Computed values

[r²SCAN] LaRh3Sb (space group Imma): formation enthalpy = -0.6 eV per atom
[r²SCAN+rVV10] Tl3Y3UTe8 (space group R-3m): U atomic magnetic moment μ(U) = 2.18 Bohr magnetons